Calculated properties

An oxygen monovacancy (v_O) in BaV2TeO8 (P21/c) (4e site (0.37, 0.54, 0.95)) was studied in r²SCAN with HSE06 band edges (remark: further charges may be stable), where its emission width at 300 K (hole capture at charge +1) equals 0.59 eV.

Within r²SCAN with HSE06 band edges, sulfur-site phosphorus (PS) in KAg5S3 (P-62c) (Wyck. 6h, x/a = 0.09, y/b = 0.87, z/c = 0.25, allowed chemical potentials that minimize the defect's E_f) is found to have a formation energy with Fermi level at valence band top (charge -1) of 2.85 eV.

the (10-12) SrCuSb surface (P63/mmc) (top layer CuSb, then 2 Sr) was studied in r²SCAN+rVV10, where its surface energy equals 0.9 J/m2.

the (10-1) La3AlCrS7 surface (P21) (top layer 0.5 S (out of LaS), then half a layer of Cr, S, S, LaS0.5 (out of LaS) and LaS) was studied in r2SCAN, where its moment within spheres of topmost atoms (Cr) equals 3.09 μB.

Within HSE06, a substitutional zinc atom (ZnSi) in Si (elemental silicon) (remark: at or just beyond a band edge in HSE06) is found to have a transition level above valence band (+1/0) of 0.01 eV and a transition level below conduction band (+1/0) of 1.14 eV.

the (110) ordered W0.5Mo0.5 surface (Fd-3m) (top layer WMo, then WMo) was studied in r2SCAN, where its work function equals 4.7 eV.

Within PBE0, a complex of interstitial sodium and silicon-site gallium (Na_i–Ga_Si) in alpha-quartz silicon dioxide (remark: the host may rearrange around Ga_Si–Na_i(-2); Ga_Si–Na_i(-2) may not be converged; some electrons of Ga_Si–Na_i(-2) may be the host's own; the host may rearrange around Na_i(-1)) is found to have a binding energy (positive if they attract) (Ga_Si(-1) + Na_i(-1) → Ga_Si–Na_i(-2)) of 0.52 eV.

The (012) surface of BiN2F3 (P21/m) (ending in Bi over NF) was studied in r²SCAN+rVV10, where its outer atoms move out from slab middle (Bi) equals -0.09 Å.